First-principles data

Formula & Case & Theory & Remark & Result \\
\hline
a bilayer of PtSSe (S-Pt-Se from the bottom) on GaS midway between AbbA BcA and AbbA CaB stacking & sites lettered from the bottom, anions in capitals, strained to a common lattice & LDA & not checked against measurements & interlayer sliding energy relative to the AbbA BcA registry 25.22 meV per unit cell; vertical distance between the nearest atomic planes of adjacent layers 2.962 Å; electrostatic potential jump from the vacuum below to the vacuum above 487.6 mV \\
bilayer of ZrSSe (S-Zr-Se from the bottom) on GaSe in AbbA AbC stacking & site order bottom to top, uppercase = anion, coherently strained layers & r2SCAN+rVV10 & not checked against measurements & interlayer sliding energy relative to the AbbA BcA registry 70.39 meV per unit cell; vertical distance between the nearest atomic planes of adjacent layers 3.736 Å; electrostatic potential jump from the vacuum below to the vacuum above -203.3 mV \\
bilayer of SnSSe (Se-Sn-S from the bottom) on GaSe in AbbA AbC stacking & site order bottom to top, uppercase = anion, coherently strained layers & HSE06-D3(BJ) on r2SCAN+rVV10 geometries & not checked against measurements; sensitive to the layer spacing, which this method didn't relax & interlayer sliding energy relative to the AbbA BcA registry 109.51 meV per unit cell \\
parallel bilayer of CdI2-type ZnBr2 on GaSe with its upper layer shifted 5/12 of the cell's long diagonal from AbbA AbC stacking & sites lettered bottom to top, anions in capitals, strained to a common lattice, AbbA BcA at 1/3 & r2SCAN+rVV10 & not checked against measurements & interlayer sliding energy relative to the AbbA BcA registry 6.73 meV per unit cell; vertical distance between the nearest atomic planes of adjacent layers 3.375 Å; electrostatic potential jump from the vacuum below to the vacuum above 66.7 mV \\